Within GGA-PBEsol, TiV3Ru4 [P4/mmm] (remark: without LO-TO splitting) is found to have a highest optical phonon frequency at Γ of 285 1/cm.
Hg3Zn2Se5 [R3m] was studied in HISS+SOC, where its computed smallest direct gap equals 0.592 eV.